Simulation summary

RhAgP2O8 (space group C2/m), ε_biax = +1% in the (001) plane / DFT (PBEsol) (remark: doubtful) / ΔE vs. the undeformed cell 1.017 meV/atom / half-trace of the in-plane stress tensor (compression negative) 1.755 GPa
Hf3SiO8 (space group I-42m) / DFT (PBEsol) / E_f -3.36 eV/atom
TaWSi3C5 (space group P3m1) / HSE06 hybrid DFT / N(E) within ~0.2 eV of E_F 0.140 states/eV per atom
MgZrZn (space group P4/nmm) / PBEsol+SOC / N(E) within ~0.2 eV of E_F 0.574 states/eV per atom
TiSn2Pt2S10 (space group P3m1) / rev-vdW-DF2 / mean atomic volume 20.3 Å3/atom
Pt2PSb2Cl (space group P21), on the lattice of Pd2PSb2Cl / DFT (PBEsol) / N(E) within ~0.4 eV of E_F 0.221 states/eV per atom
Pt2Si3 (space group P-4c2) / r2SCAN meta-GGA / ρ_calc 10.17 g/cm3 / average nearest-neighbor distance ⟨d_NN⟩ 2.472 Å / unit-cell parameter a 5.977 Å / c-axis lattice parameter 8.672 Å / average distance from the Pt site to its first coordination shell 2.550 Å
In2SeS (space group P21/m) / MS-PBEl / m_e* 0.15 m₀